Simulation summary

r²SCAN+rVV10 with HSE06 band edges gives a bilayer with PbBi₂Te₄ on top of WS₂ a conduction band offset of PbBi₂Te₄ with respect to WS₂ of -1.292 eV.
r²SCAN+rVV10 with HSE06 band edges gives a bilayer with SnS on top of BiITe a conduction band offset of SnS with respect to BiITe of 1.740 eV.
r²SCAN+rVV10 with HSE06 band edges gives a bilayer with antimonene on top of BiTeI (remark: unreliable, as it has next to no gap) a conduction band offset of antimonene with respect to BiTeI of 1.868 eV.
r²SCAN+rVV10 with HSE06 band edges predicts that a bilayer with PbI₂ on top of HfS₂ has a conduction band offset of PbI₂ with respect to HfS₂ of 0.546 eV.
r²SCAN+rVV10 with HSE06 band edges gives a bilayer with SnS₂ on top of Bi₂Se₃ a conduction band offset of SnS₂ with respect to Bi₂Se₃ of 0.592 eV.
r²SCAN+rVV10 with HSE06 band edges predicts that a bilayer with PbBi₂Te₄ on top of WSi₂N₄ has a conduction band offset of PbBi₂Te₄ with respect to WSi₂N₄ of -2.078 eV.
r²SCAN+rVV10 with HSE06 band edges gives a bilayer with GeBi₂Te₄ on top of CdI₂ a conduction band offset of GeBi₂Te₄ with respect to CdI₂ of -1.214 eV.
r²SCAN+rVV10 with HSE06 band edges predicts that a bilayer with Bi₂Se₃ on top of antimonene (remark: unreliable, as it has next to no gap) has a conduction band offset of Bi₂Se₃ with respect to antimonene of -1.923 eV.
r²SCAN+rVV10 with HSE06 band edges gives Bi2Te2Se on MgPSe3 a conduction band offset of Bi₂Te₂Se with respect to MgPSe₃ of -1.512 eV.